Calculated properties

initially bare diamond(100), with symmetric dimers (2×1), after adsorbing 4.0 HCl per nm², removal of one surface atom as CCl2(g), 1.01 nm² cell by r²SCAN+rVV10 (remark: not checked against measurements; an upper bound; r2SCAN+rVV10's magnetism here may be an artefact) → energy of removal at the most favourable site found, using surface ligands where any are needed 9.37 eV
(100) face of cubic TaN carrying 10.4 adsorbed hydrogen atoms per nm², with no adsorbates beforehand, removal of one surface atom as NH3(g), 0.77 nm² supercell by r²SCAN+rVV10 (remark: not checked against measurements; a rebuilt layer, which a real surface needn't reach; an upper bound; r2SCAN+rVV10's magnetism here may be an artefact; the slab may be too thin; the starting surface has a lower form) → energy of removal at the most favourable site found, using surface ligands where any are needed 3.08 eV
rearranged form of hydroxylated tetragonal SrTiO3(001), SrO-ended, with OH that bridge two Sr and lattice OH, after replacing 6.6 OH per nm² by Br, removal of one surface atom as SrBr2(g), 1.21 nm² cell by RPBE//r²SCAN+rVV10 (remark: not checked against measurements; a rebuilt layer, which a real surface needn't reach; an upper bound) → energy of removal at the most favourable site found, using surface ligands where any are needed 1.69 eV
initially unpassivated iridium (111) surface with oxygen adsorbed to an areal density of 1.3 atoms/nm², removal of one surface atom as Ir(g), 0.76 nm² supercell by r²SCAN+rVV10 (remark: not checked against measurements; an upper bound) → energy of removal at the most favourable site found, using surface ligands where any are needed 9.12 eV
pristine GaAs(110) after adsorption of 6.7 HCl/nm², removal of one surface atom as AsCl3(g), 1.35 nm² supercell by HSE06//r²SCAN+rVV10 (remark: not checked against measurements; a rebuilt layer, which a real surface needn't reach; an upper bound) → energy of removal at the most favourable site found, using surface ligands where any are needed 3.62 eV
initially bare α-Al2O3(1-102), after adsorbing 12.3 HF per nm², removal of one surface atom as AlF3(g), 1.22 nm² cell by RPBE//r²SCAN+rVV10 (remark: not checked against measurements; a rebuilt layer, which a real surface needn't reach; an upper bound) → energy of removal at the most favourable site found, using surface ligands where any are needed 1.28 eV
Ge(111), with one H on each top Ge atom, after replacing 7.2 H per nm² by F, removal of one surface atom as GeF4(g), 1.25 nm² cell by RPBE//r²SCAN+rVV10 (remark: not checked against measurements; an upper bound) → energy of removal at the most favourable site found, using surface ligands where any are needed 2.31 eV
4H-SiC(0001̄) with one H on each top C atom, after adsorbing 24.4 O per nm², removal of one surface atom as Si(g), 0.98 nm² supercell by rev-vdW-DF2//r²SCAN+rVV10 (remark: not checked against measurements; a rebuilt layer, which a real surface needn't reach; an upper bound; on the hexagonally stacked one of this polytype's two terraces) → energy of removal at the most favourable site found, using surface ligands where any are needed 11.44 eV
fluorinated anatase TiO2(101), with 5.2 terminal F and 5.2 bridging F per nm², after replacing 2.6 O per nm² by 2 F each, removal of one surface atom as TiF4(g), 1.16 nm² cell by RPBE//r²SCAN+rVV10 (remark: not checked against measurements; a rebuilt layer, which a real surface needn't reach; an upper bound) → energy of removal at the most favourable site found, using surface ligands where any are needed 0.02 eV
(010)-oriented NiSi (Pnma axes, b shortest) with 7.1 oxygen atoms per square nanometer adsorbed on its previously bare surface, removal of one surface atom as SiO(g), 1.13 nm² supercell by r²SCAN+rVV10 (remark: not checked against measurements; a rebuilt layer, which a real surface needn't reach; an upper bound; the starting surface has a lower form) → energy of removal at the most favourable site found, using surface ligands where any are needed 4.76 eV
initially bare hexagonal La2O3(0001), after replacing 5.8 O per nm² by 2 Cl each, removal of one surface atom as LaCl3(g), 1.20 nm² cell by HSE06//r²SCAN+rVV10 (remark: not checked against measurements; a rebuilt layer, which a real surface needn't reach; an upper bound) → energy of removal at the most favourable site found, using surface ligands where any are needed 5.16 eV
fluorinated MgO(111) (13.1 bridging F nm⁻²) with 4.4 HF nm⁻² adsorbed, removal of one surface atom as H2O(g), 0.92 nm² supercell by r²SCAN+rVV10 (remark: not checked against measurements; a rebuilt layer, which a real surface needn't reach; an upper bound) → energy of removal at the most favourable site found, using surface ligands where any are needed 2.71 eV